Computed values

crystal & system & method & remark & isotropic component of the aluminum-27 hyperfine interaction [MHz] & ²⁷Al anisotropic hyperfine constant b (A∥ = a + 2b) [MHz] \\
\hline
sapphire (aluminum(III) oxide) & Fe dopant on an Al site ($\mathrm{Fe_{Al}}$), charge 0, spin 5/2, about C3 symmetry, nucleus: Al with 6 O at 1.85 to 1.97 Å, 2.82 Å from the atom with the most spin, mean of 3 alike & HSE & the isotropic part lacks core polarization & 0.53 & 0.84 \\